a-In–Ga–Zn–O with cation ratio In:Ga:Zn = 10:1:1, O atom (neighbours In at 2.01 Å (which has 6 O), In at 2.10 Å (6 O), In at 2.11 Å (6 O)), non-defective cell, melt-quench realization 7, spectrum broadened by 1 eV, photon energies calibrated using the experimental ZnO peak
functional: r2SCAN with half a core hole
remark: not checked against measurements; a learned potential made the glass
peak cross-section of the O K-edge absorption (1st of 5 peaks): 0.89 Mb
peak cross-section of the O K-edge absorption (2nd of 5 peaks): 0.87 Mb
peak cross-section of the O K-edge absorption (3rd of 5 peaks): 0.78 Mb
peak cross-section of the O K-edge absorption (4th of 5 peaks): 0.54 Mb
peak cross-section of the O K-edge absorption (5th of 5 peaks): 0.56 Mb

amorphous In-Ga-Zn oxide (In:Ga:Zn = 2:3:1), O atom (neighbours Ga at 1.85 Å (which has 4 O), Ga at 1.86 Å (4 O), In at 2.13 Å (5 O); 3.92 Å from the defect) at an O vacancy (charge 0; the missing O was bonded to 1 In and 3 Ga; nearest metals In at 1.8 Å, Ga at 2.0 Å, Ga at 2.3 Å, Ga at 2.3 Å and Zn at 3.5 Å), 1 eV broadening, energy scale calibrated to ZnO's measured peak
functional: r2SCAN with half a core hole
remark: not checked against measurements; a learned potential made the glass
peak cross-section of the O K-edge absorption (1st of 2 peaks): 1.29 Mb
peak cross-section of the O K-edge absorption (2nd of 2 peaks): 1.23 Mb

amorphous Ga-Zn oxide (Ga:Zn = 1:2), O atom (neighbours Ga at 1.84 Å (which has 4 O), Zn at 2.05 Å (4 O), Zn at 2.05 Å (4 O), Zn at 2.09 Å (4 O)), defect-free, quenched sample 5, 1 eV broadening, energy scale calibrated to ZnO's measured peak
functional: LAK with a full core hole on r2SCAN geometries
remark: not checked against measurements; a learned potential made the glass
peak cross-section of the O K-edge absorption (the only peak): 1.31 Mb

amorphous In-Ga-Zn oxide (In:Ga:Zn = 2:1:3), O atom (neighbours Ga at 1.82 Å (which has 4 O), Zn at 1.97 Å (4 O), In at 2.19 Å (5 O)), defect-free, quenched sample 4, 1 eV broadening, energy scale calibrated to ZnO's measured peak
functional: r2SCAN with a full core hole
remark: not checked against measurements; a learned potential made the glass
peak cross-section of the O K-edge absorption (1st of 4 peaks): 0.93 Mb
peak cross-section of the O K-edge absorption (2nd of 4 peaks): 0.70 Mb
peak cross-section of the O K-edge absorption (3rd of 4 peaks): 0.38 Mb
peak cross-section of the O K-edge absorption (4th of 4 peaks): 0.38 Mb

amorphous ternary oxide containing indium and zinc in a mole ratio of 1 to 3, O atom (neighbours Zn at 1.81 Å (which has 3 O), Zn at 1.88 Å (4 O), Zn at 2.06 Å (4 O), Zn at 2.07 Å (4 O); 2.76 Å from the defect) at an O vacancy (charge +2; the missing O was bonded to 1 In and 3 Zn; nearest metals Zn at 2.4 Å, In at 2.4 Å, Zn at 2.5 Å, Zn at 2.7 Å and Zn at 2.9 Å), broadening of 1 eV, energy axis shifted so the ZnO peak matches experiment
functional: r2SCAN with a full core hole
remark: not checked against measurements; a learned potential made the glass
peak cross-section of the O K-edge absorption (1st of 2 peaks): 1.12 Mb
peak cross-section of the O K-edge absorption (2nd of 2 peaks): 0.40 Mb

amorphous ternary oxide containing indium and zinc in a mole ratio of 1 to 2, O atom (neighbours Zn at 1.96 Å (which has 4 O), In at 2.15 Å (5 O), In at 2.15 Å (4 O), Zn at 2.21 Å (5 O); 2.2 Å from the defect) at an O vacancy (charge +2; the missing O was bonded to 1 In and 3 Zn; nearest metals Zn at 2.0 Å, Zn at 2.1 Å, Zn at 2.5 Å, In at 2.8 Å and In at 2.9 Å), broadening of 1 eV, energy axis shifted so the ZnO peak matches experiment
functional: r2SCAN with half a core hole
remark: not checked against measurements; a learned potential made the glass; includes a lasting rearrangement of the glass
peak cross-section of the O K-edge absorption (1st of 3 peaks): 0.83 Mb
peak cross-section of the O K-edge absorption (2nd of 3 peaks): 1.12 Mb
peak cross-section of the O K-edge absorption (3rd of 3 peaks): 0.49 Mb

amorphous In-Ga oxide (In:Ga = 2:1), O atom (of a hydroxyl; neighbours In at 2.23 Å (which has 6 O), In at 2.26 Å (5 O); H at 0.971 Å; 0.97 Å from the defect) at interstitial H (charge +1; as a hydroxyl; nearest metals In at 2.6 Å, In at 2.6 Å, In at 2.8 Å, Ga at 2.8 Å and Ga at 3.0 Å), 1 eV broadening, energy scale calibrated to ZnO's measured peak
functional: LAK with a full core hole on r2SCAN geometries
remark: not checked against measurements; a learned potential made the glass
peak cross-section of the O K-edge absorption (1st of 3 peaks): 1.38 Mb
peak cross-section of the O K-edge absorption (2nd of 3 peaks): 1.13 Mb
peak cross-section of the O K-edge absorption (3rd of 3 peaks): 0.38 Mb

amorphous ternary oxide containing gallium and zinc in a mole ratio of 1 to 1, O atom (neighbours Ga at 1.83 Å (which has 4 O), Ga at 1.86 Å (4 O), Zn at 1.94 Å (4 O)), non-defective cell, melt-quench realization 4, spectrum broadened by 1 eV, photon energies calibrated using the experimental ZnO peak
functional: r2SCAN with a full core hole
remark: not checked against measurements; a learned potential made the glass
peak cross-section of the O K-edge absorption (1st of 2 peaks): 1.01 Mb
peak cross-section of the O K-edge absorption (2nd of 2 peaks): 1.07 Mb

amorphous In-Zn oxide (In:Zn = 2:1), O atom (neighbours In at 2.07 Å (which has 6 O), In at 2.09 Å (5 O), In at 2.11 Å (6 O)), defect-free, quenched sample 2, 1 eV broadening, energy scale calibrated to ZnO's measured peak
functional: LAK with a full core hole on r2SCAN geometries
remark: not checked against measurements; a learned potential made the glass
peak cross-section of the O K-edge absorption (1st of 4 peaks): 0.81 Mb
peak cross-section of the O K-edge absorption (2nd of 4 peaks): 0.71 Mb
peak cross-section of the O K-edge absorption (3rd of 4 peaks): 0.69 Mb
peak cross-section of the O K-edge absorption (4th of 4 peaks): 0.68 Mb

glassy In2O3, O atom (neighbours In at 2.04 Å (which has 4 O), In at 2.07 Å (5 O), In at 2.13 Å (5 O); 2.83 Å from the defect) at an O vacancy (charge +2; the missing O was bonded to 3 In; nearest metals In at 2.3 Å, In at 2.4 Å, In at 3.3 Å, In at 3.4 Å and In at 4.0 Å), broadening of 1 eV, energy axis shifted so the ZnO peak matches experiment
functional: r2SCAN with half a core hole
remark: not checked against measurements; a learned potential made the glass; includes a lasting rearrangement of the glass
peak cross-section of the O K-edge absorption (1st of 4 peaks): 1.28 Mb
peak cross-section of the O K-edge absorption (2nd of 4 peaks): 0.77 Mb
peak cross-section of the O K-edge absorption (3rd of 4 peaks): 0.61 Mb
peak cross-section of the O K-edge absorption (4th of 4 peaks): 0.48 Mb

a-In–Ga–Zn–O with cation ratio In:Ga:Zn = 2:1:1, O atom (neighbours In at 2.04 Å (which has 4 O), In at 2.12 Å (5 O), In at 2.21 Å (6 O), In at 2.35 Å (6 O)), non-defective cell, melt-quench realization 6, spectrum broadened by 1 eV, photon energies calibrated using the experimental ZnO peak
functional: r2SCAN with half a core hole
remark: not checked against measurements; a learned potential made the glass
peak cross-section of the O K-edge absorption (1st of 2 peaks): 0.88 Mb
peak cross-section of the O K-edge absorption (2nd of 2 peaks): 1.19 Mb

amorphous In-Ga-Zn oxide (In:Ga:Zn = 4:1:1), O atom (of a hydroxyl; neighbours Zn at 2.12 Å (which has 5 O), In at 2.18 Å (5 O), In at 2.34 Å (6 O); H at 0.987 Å; 0.99 Å from the defect) at interstitial H (charge +1; as a hydroxyl; nearest metals In at 2.5 Å, Zn at 2.5 Å, In at 2.6 Å, In at 2.8 Å and In at 3.0 Å), 1 eV broadening, energy scale calibrated to ZnO's measured peak
functional: LAK with a full core hole on r2SCAN geometries
remark: not checked against measurements; a learned potential made the glass
peak cross-section of the O K-edge absorption (1st of 2 peaks): 1.09 Mb
peak cross-section of the O K-edge absorption (2nd of 2 peaks): 1.47 Mb